{"formula": "Si-O scission by HF(aq) + H3O⁺(aq) in Si(OH)3-OAl(OH)2(H2O) (Al silicate cluster)", "case": "with 3 extra water molecules treated explicitly, 1 mol L⁻¹ preassembled etchant, via an associative pathway", "xc": "ωB97M-V/SMD//B3LYP-D4", "remark": "this method missed its lab check; includes the metal's uptake of water; the metal may hold too few waters; forms with a further bridge, which can be much lower, were left out", "electronic complexation energy (reactant complex minus separated reactants) [kJ/mol]": -122.8, "electronic energy change from the separated reactants to the first transition state (forming the Si-F bond) [kJ/mol]": -86.2, "first-intermediate (adduct) electronic energy relative to the free reactants [kJ/mol]": -95.7, "electronic energy of TS2 (H transfer) relative to the separated reactants [kJ/mol]": -60.4, "electronic energy of the adduct intermediate IM2 with respect to the separated reactants [kJ/mol]": -121.2, "electronic energy of TS3 (Si-O bond cleavage) relative to the separated reactants [kJ/mol]": -107.0}
{"formula": "aqueous cleavage of the Zn-O bond of Zn(OH)(H2O)2-OGa(OH)2(H2O) (a cluster model of an oxide of In, Ga, Zn or Sn, such as IGZO or ITO) by HF with H3O⁺", "case": "microsolvated by 3 additional H2O, c(preassociated etchant) = 1 mol/L, entering ligand first adds to the metal center", "xc": "ωB97M-V/SMD//B3LYP-D4", "remark": "this method missed its lab check; includes the metal's uptake of water; the metal may hold too few waters; forms with a further bridge, which can be much lower, were left out", "electronic complexation energy (reactant complex minus separated reactants) [kJ/mol]": -157.5, "electronic energy change from the separated reactants to the first transition state (forming the Zn-F bond) [kJ/mol]": -138.2, "electronic energy of the pre-cleavage intermediate bearing a new non-water ligand on the metal, referenced to the free reactants [kJ/mol]": -158.0, "electronic energy of TS2 (Zn-O bond cleavage) relative to the separated reactants [kJ/mol]": -138.8, "relative electronic energy of the product complex (separated reactants set to zero) [kJ/mol]": -149.3}
{"formula": "aqueous germanium–germanium bond oxidation in the Ge(GeH3)2(OH)–GeH3 cluster model of Ge with peracetic acid as the oxidant", "case": "oxidation by a one-step mechanism, 1 mol dm⁻³ etchant, 3 explicit water molecules added", "xc": "ωB97M-V/SMD//B3LYP-D4", "remark": "this method missed its lab check", "electronic complexation energy (reactant complex minus separated reactants) [kJ/mol]": -44.9, "relative electronic energy of the product complex (separated reactants set to zero) [kJ/mol]": -420.6}
{"formula": "the aqueous cleavage of the Si-Si bond of Si(OH)-Si across the dimer of a nine-atom cage cut from Si(100) and capped with H (a cluster model of silicon) by OH⁻", "case": "3 further explicit waters, etchant at 1 mol/L, direct path with no adduct", "xc": "ωB97M-V/SMD//B3LYP-D4", "remark": "this method missed its lab check", "electronic complexation energy (reactant complex minus separated reactants) [kJ/mol]": -83.3, "electronic energy of the first transition state relative to the separated reactants (Si-O forms and Si-Si breaks) [kJ/mol]": -17.3, "electronic energy of the intermediate (bond cleaved, new group on the center) relative to the separated reactants [kJ/mol]": -104.9, "electronic energy of TS2 (H transfer) relative to the separated reactants [kJ/mol]": -72.3, "relative electronic energy of the product complex (separated reactants set to zero) [kJ/mol]": -159.9}
{"formula": "aqueous cleavage of the Al-O bond of Al(OH)2(H2O)-OSi(OH)3 (a cluster model of a silicate of Al) by acetic acid", "case": "pathway with the entering group first bound to the metal, at 1 M etchant with 3 more explicit waters", "xc": "ωB97M-V/SMD//B3LYP-D4", "remark": "this method missed its lab check; includes the metal's uptake of water; the metal may hold too few waters; forms with a further bridge, which can be much lower, were left out", "electronic complexation energy (reactant complex minus separated reactants) [kJ/mol]": -82.1, "electronic energy change from the separated reactants to the first transition state (forming the Al-O bond) [kJ/mol]": -77.6, "ΔE_el(INT1, bond intact, new non-aqua ligand on the metal) vs. separated reactants [kJ/mol]": -104.9, "electronic energy of TS2 (H transfer) relative to the separated reactants [kJ/mol]": -68.4, "electronic energy, with respect to the isolated reactants, of the second intermediate with the bond unbroken and a new group other than H2O bound to the metal centre [kJ/mol]": -74.2, "electronic energy of TS3 (Al-O bond cleavage) relative to the separated reactants [kJ/mol]": -55.8}
{"formula": "breaking of the Si-O bond in a cluster model of SiO2, Si(OSiH3)(OH)F-OSiH3, on reaction with H3PO4 in the aqueous phase", "case": "3 extra explicit H2O, [etchant] = 1 M, associative pathway", "xc": "ωB97M-V/SMD//B3LYP-D4", "remark": "this method missed its lab check", "electronic complexation energy (reactant complex minus separated reactants) [kJ/mol]": -56.5, "electronic energy change from the separated reactants to the first transition state (forming the Si-O bond) [kJ/mol]": -40.8, "first-intermediate (adduct) electronic energy relative to the free reactants [kJ/mol]": -44.1, "electronic energy of TS2 (H transfer) relative to the separated reactants [kJ/mol]": -20.5, "electronic energy of the adduct intermediate IM2 with respect to the separated reactants [kJ/mol]": -26.0, "electronic energy of TS3 (Si-O bond cleavage) relative to the separated reactants [kJ/mol]": -21.6}
{"formula": "oxidation by aqueous peracetic acid (PAA) of the Si-H bond in silicon modeled as a Si(SiH3)(OH)2-H cluster", "case": "explicit solvation by 3 extra waters, 1 molar etchant, oxidation in more than one elementary step", "xc": "ωB97M-V/SMD//B3LYP-D4", "remark": "this method missed its lab check", "electronic complexation energy (reactant complex minus separated reactants) [kJ/mol]": -43.7, "ΔE_el(separated reactants → TS1, Si–O formation + 3 H transfers) [kJ/mol]": 14.8, "first-intermediate (adduct) electronic energy relative to the free reactants [kJ/mol]": -2.1, "electronic energy of TS2 (H transfer) relative to the separated reactants [kJ/mol]": -1.7, "electronic energy of the adduct intermediate IM2 with respect to the separated reactants [kJ/mol]": -21.4, "electronic energy of the third transition state relative to the separated reactants (H-O forms, Si-H breaks, O-O breaks and 3 H transfers) [kJ/mol]": 41.2}
{"formula": "the aqueous cleavage of the Ge-Si bond of Ge(SiH3)(OH)2-SiH3 (a cluster model of SiGe) by HF with HCl", "case": "3 further explicit waters, etchant at 1 mol/L, its parts already together, associative path", "xc": "ωB97M-V/SMD//B3LYP-D4", "remark": "this method missed its lab check", "electronic complexation energy (reactant complex minus separated reactants) [kJ/mol]": -64.0, "electronic energy of the first transition structure (Ge–F formation accompanied by H transfer) measured from the reactants at infinite separation [kJ/mol]": -45.1, "electronic energy of the adduct intermediate relative to the separated reactants [kJ/mol]": -76.9, "electronic energy of the second transition state (Ge–Si bond breaking with hydrogen transfer) with respect to the isolated reactants [kJ/mol]": 90.9, "relative electronic energy of the product complex (separated reactants set to zero) [kJ/mol]": -91.8}
{"formula": "the aqueous cleavage of the Sn-O bond of Sn(OH)3-OZn(OH)(H2O)2 (a cluster model of an oxide of In, Ga, Zn or Sn, such as IGZO or ITO) by oxalic acid", "case": "3 further explicit waters, etchant at 1 mol/L", "xc": "ωB97M-V/SMD//B3LYP-D4", "remark": "this method missed its lab check; includes the metal's uptake of water; the metal may hold too few waters; forms with a further bridge, which can be much lower, were left out", "electronic complexation energy (reactant complex minus separated reactants) [kJ/mol]": -138.4, "relative electronic energy of the product complex (separated reactants set to zero) [kJ/mol]": -210.3}
{"formula": "wet-etch step in which aqueous HF2⁻ breaks the Si-Ge bond of the SiGe cluster model Si(GeH3)2F-GeH3", "case": "3 extra explicit H2O, [etchant] = 1 M, associative pathway", "xc": "ωB97M-V/SMD//B3LYP-D4", "remark": "this method missed its lab check", "electronic complexation energy (reactant complex minus separated reactants) [kJ/mol]": -40.1, "first-intermediate (adduct) electronic energy relative to the free reactants [kJ/mol]": -44.3, "ΔE_el(separated reactants → IM2, bond broken and new group on the central atom) [kJ/mol]": -7.5, "relative electronic energy of the product complex (separated reactants set to zero) [kJ/mol]": -142.6}
{"formula": "Si–C bond-breaking reaction between H2O and the organosilicate low-k model compound Si(OSiH3)3-CH3 in the aqueous phase", "case": "model with 3 extra explicit waters, reacting associatively in pure water", "xc": "ωB97M-V/SMD//B3LYP-D4", "remark": "this method missed its lab check", "electronic complexation energy (reactant complex minus separated reactants) [kJ/mol]": -24.5, "ΔE_el(separated reactants → TS1, Si–O formation + 2 H transfers) [kJ/mol]": 55.5, "electronic energy of the second transition state (Si–C bond breaking with hydrogen transfer) with respect to the isolated reactants [kJ/mol]": 145.8, "relative electronic energy of the product complex (separated reactants set to zero) [kJ/mol]": -111.8}
{"formula": "Si–O bond scission in aqueous Si(OSiH3)2(OH)-OSiH3, a molecular model of SiO2, by H2O with the aid of NH3", "case": "3 extra explicit H2O, [etchant] = 1 M, associative pathway", "xc": "ωB97M-V/SMD//B3LYP-D4", "remark": "this method missed its lab check", "electronic complexation energy (reactant complex minus separated reactants) [kJ/mol]": -53.6, "electronic energy of the first transition structure (Si–O formation accompanied by H transfer) measured from the reactants at infinite separation [kJ/mol]": -14.9, "electronic energy of the adduct intermediate relative to the separated reactants [kJ/mol]": -54.4, "electronic energy of TS2 (Si-O bond cleavage) relative to the separated reactants [kJ/mol]": -19.8, "relative electronic energy of the product complex (separated reactants set to zero) [kJ/mol]": -53.6}
{"formula": "hydrolytic Si–O cleavage facilitated by aqueous H2PO4⁻ in a Si(OSiH3)F2-OSiH3 cluster representing SiO2", "case": "3 extra explicit H2O, [etchant] = 1 M, associative pathway", "xc": "ωB97M-V/SMD//B3LYP-D4", "remark": "this method missed its lab check", "electronic complexation energy (reactant complex minus separated reactants) [kJ/mol]": -35.2, "electronic energy change from the separated reactants to the first transition state (forming the Si-O bond) [kJ/mol]": -24.9, "first-intermediate (adduct) electronic energy relative to the free reactants [kJ/mol]": -43.7, "electronic energy of TS2 (H transfer) relative to the separated reactants [kJ/mol]": -43.4, "electronic energy of the adduct intermediate IM2 with respect to the separated reactants [kJ/mol]": -55.2, "electronic energy ΔE of the third TS (transfer of H) measured from the isolated reactants [kJ/mol]": -29.3}
{"formula": "hydrolytic Si–N scission by the acid H3O⁺(aq) in a Si(NH2)(OH)2-N(SiH3)2 cluster representing silicon nitride", "case": "3 extra explicit H2O, [etchant] = 1 M, associative pathway", "xc": "ωB97M-V/SMD//B3LYP-D4", "remark": "this method missed its lab check", "electronic complexation energy (reactant complex minus separated reactants) [kJ/mol]": -86.3, "electronic energy change from the separated reactants to the first transition state (forming the Si-O bond) [kJ/mol]": -71.4, "first-intermediate (adduct) electronic energy relative to the free reactants [kJ/mol]": -88.1, "electronic energy of TS2 (H transfer) relative to the separated reactants [kJ/mol]": -68.4, "electronic energy of the adduct intermediate IM2 with respect to the separated reactants [kJ/mol]": -69.5, "electronic energy ΔE of the third TS (transfer of H) measured from the isolated reactants [kJ/mol]": -55.3}
{"formula": "aqueous cleavage of the Si-O bond of Si(CH2Cl)(OH)2-OSiH3 (a cluster model of a low-k film or a silane's monolayer) by HF", "case": "3 extra explicit H2O, [etchant] = 1 M, associative pathway", "xc": "ωB97M-V/SMD//B3LYP-D4", "remark": "this method missed its lab check", "electronic complexation energy (reactant complex minus separated reactants) [kJ/mol]": -37.8, "ΔE_el(separated reactants → TS1, Si–F formation + 2 H transfers) [kJ/mol]": -6.5, "first-intermediate (adduct) electronic energy relative to the free reactants [kJ/mol]": -21.2, "electronic energy of TS2 (H transfer) relative to the separated reactants [kJ/mol]": -18.5, "electronic energy of the adduct intermediate IM2 with respect to the separated reactants [kJ/mol]": -23.5, "electronic energy of TS3 (Si-O bond cleavage) relative to the separated reactants [kJ/mol]": -21.3}
{"formula": "the aqueous cleavage of the Si-O bond of SiF3-OSi(OH)3 (a cluster model of SiO2) by water (helped by H2PO4⁻)", "case": "3 further explicit waters, etchant at 1 mol/L, associative path", "xc": "ωB97M-V/SMD//B3LYP-D4", "remark": "this method missed its lab check", "electronic complexation energy (reactant complex minus separated reactants) [kJ/mol]": -57.2, "first-intermediate (adduct) electronic energy relative to the free reactants [kJ/mol]": -79.9, "electronic energy of TS2 (H transfer) relative to the separated reactants [kJ/mol]": -67.4, "electronic energy of the adduct intermediate IM2 with respect to the separated reactants [kJ/mol]": -97.0, "electronic energy ΔE of the third TS (transfer of H) measured from the isolated reactants [kJ/mol]": -48.5, "electronic energy of adduct INT3 minus the sum of the electronic energies of the isolated reactants [kJ/mol]": -49.3}
{"formula": "breaking of the Si-O bond in a cluster model of SiO2, Si(OH)F2-OSiH3, on reaction with H3PO4 in the aqueous phase", "case": "3 extra explicit H2O, [etchant] = 1 M, associative pathway", "xc": "ωB97M-V/SMD//B3LYP-D4", "remark": "this method missed its lab check", "electronic complexation energy (reactant complex minus separated reactants) [kJ/mol]": -50.3, "electronic energy change from the separated reactants to the first transition state (forming the Si-O bond) [kJ/mol]": -32.2, "first-intermediate (adduct) electronic energy relative to the free reactants [kJ/mol]": -46.5, "electronic energy of TS2 (H transfer) relative to the separated reactants [kJ/mol]": -20.0, "electronic energy of the adduct intermediate IM2 with respect to the separated reactants [kJ/mol]": -24.5, "electronic energy of TS3 (Si-O bond cleavage) relative to the separated reactants [kJ/mol]": -18.8}
{"formula": "aqueous HCl etch reaction that breaks the Al-O bond of [Al(OH)3-OSi(OH)3]⁻ (Al-silicate model cluster)", "case": "microsolvated by 3 additional H2O, c(preassociated etchant) = 1 mol/L, entering ligand first adds to the metal center", "xc": "ωB97M-V/SMD//B3LYP-D4", "remark": "this method missed its lab check; includes the metal's uptake of water; the metal may hold too few waters; forms with a further bridge, which can be much lower, were left out", "electronic complexation energy (reactant complex minus separated reactants) [kJ/mol]": -106.8, "electronic energy of the first transition structure (Al–Cl formation accompanied by H transfer) measured from the reactants at infinite separation [kJ/mol]": -48.2, "electronic energy of the pre-cleavage intermediate bearing a new non-water ligand on the metal, referenced to the free reactants [kJ/mol]": -59.9, "electronic energy of TS2 (Al-O bond cleavage) relative to the separated reactants [kJ/mol]": -53.9, "relative electronic energy of the product complex (separated reactants set to zero) [kJ/mol]": -75.5}
{"formula": "aqueous cleavage of the Si-N bond of SiF-NH at a corner of the cage Si4(NH)6, whose other corners bear H (a cluster model of silicon nitride) by water", "case": "model with 3 extra explicit waters, reacting associatively in pure water", "xc": "ωB97M-V/SMD//B3LYP-D4", "remark": "this method missed its lab check", "electronic complexation energy (reactant complex minus separated reactants) [kJ/mol]": -35.1, "ΔE_el(separated reactants → TS1, Si–O formation + 3 H transfers) [kJ/mol]": 28.6, "first-intermediate (adduct) electronic energy relative to the free reactants [kJ/mol]": -87.5, "electronic energy of the adduct intermediate IM2 with respect to the separated reactants [kJ/mol]": -87.6, "electronic energy of TS2 (Si-N bond cleavage) relative to the separated reactants [kJ/mol]": -83.7, "relative electronic energy of the product complex (separated reactants set to zero) [kJ/mol]": -148.0}
{"formula": "wet-etch step in which aqueous HF2⁻ breaks the Si-Ge bond of the SiGe cluster model SiH(OH)2-GeH3", "case": "3 extra explicit H2O, [etchant] = 1 M, associative pathway", "xc": "ωB97M-V/SMD//B3LYP-D4", "remark": "this method missed its lab check", "electronic complexation energy (reactant complex minus separated reactants) [kJ/mol]": -53.4, "electronic energy change from the separated reactants to the first transition state (forming the Si-F bond) [kJ/mol]": -20.0, "first-intermediate (adduct) electronic energy relative to the free reactants [kJ/mol]": -36.8, "electronic energy of TS2 (Si-Ge bond cleavage) relative to the separated reactants [kJ/mol]": -30.2, "ΔE_el(separated reactants → IM2, bond broken and new group on the central atom) [kJ/mol]": -49.3, "electronic energy change from the separate reactants to transition state 3 (3 hydrogen transfers) [kJ/mol]": -27.9}
{"formula": "F⁻ attack on SiCl2(OH)-Cl in water with cleavage of the Si–Cl bond", "case": "3 extra explicit H2O, [etchant] = 1 M, associative pathway", "xc": "ωB97M-V/SMD//B3LYP-D4", "remark": "this method missed its lab check", "electronic complexation energy (reactant complex minus separated reactants) [kJ/mol]": -53.2, "electronic energy change from the separated reactants to the first transition state (forming the Si-F bond) [kJ/mol]": -36.1, "electronic energy of the adduct intermediate relative to the separated reactants [kJ/mol]": -105.0, "electronic energy of TS2 (Si-Cl bond cleavage) relative to the separated reactants [kJ/mol]": -103.7, "relative electronic energy of the product complex (separated reactants set to zero) [kJ/mol]": -141.8}
{"formula": "Si-O hydrolysis step in acidic wet etching of SiO2 (modeled by the Si(OH)3-OSi(OH)3 cluster) with aqueous H3O⁺", "case": "2 extra explicit H2O, [etchant] = 1 M, associative pathway", "xc": "ωB97M-V/SMD//B3LYP-D4", "remark": "this method missed its lab check; probably too high, as the hydronium must stay beside the bond", "electronic complexation energy (reactant complex minus separated reactants) [kJ/mol]": -49.3, "electronic energy of the first transition structure (Si–O formation accompanied by H transfer) measured from the reactants at infinite separation [kJ/mol]": 18.0, "electronic energy of the adduct intermediate relative to the separated reactants [kJ/mol]": 14.5, "electronic energy of the second transition state (Si–O bond breaking with hydrogen transfer) with respect to the isolated reactants [kJ/mol]": 22.0, "relative electronic energy of the product complex (separated reactants set to zero) [kJ/mol]": -30.8}
{"formula": "Si–N bond rupture upon HF attack on the silicon nitride model compound Si(NHSiH3)3-NH2 in aqueous media", "case": "3 extra explicit H2O, [etchant] = 1 M, associative pathway", "xc": "ωB97M-V/SMD//B3LYP-D4", "remark": "this method missed its lab check", "electronic complexation energy (reactant complex minus separated reactants) [kJ/mol]": -58.9, "electronic energy change from the separated reactants to the first transition state (forming the Si-F bond) [kJ/mol]": -54.1, "electronic energy of the adduct intermediate relative to the separated reactants [kJ/mol]": -118.2, "electronic energy of TS2 (Si-N bond cleavage) relative to the separated reactants [kJ/mol]": -79.3, "relative electronic energy of the product complex (separated reactants set to zero) [kJ/mol]": -126.3}
{"formula": "aqueous oxidation of the Si-Si bond of Si(SiH3)(NH2)(OH)-SiH3 (a cluster model of silicon with nitrogen) by HO2⁻", "case": "explicit solvation by 3 extra waters, 1 molar etchant, oxidation in more than one elementary step", "xc": "ωB97M-V/SMD//B3LYP-D4", "remark": "this method missed its lab check", "electronic complexation energy (reactant complex minus separated reactants) [kJ/mol]": -66.2, "electronic energy change from the separated reactants to the first transition state (forming the Si-O bond) [kJ/mol]": -43.8, "electronic energy of the adduct intermediate relative to the separated reactants [kJ/mol]": -71.0, "electronic energy of the second transition state relative to the separated reactants (Si-O forms, Si-Si breaks, O-O breaks and H transfer) [kJ/mol]": -46.3, "relative electronic energy of the product complex (separated reactants set to zero) [kJ/mol]": -608.7}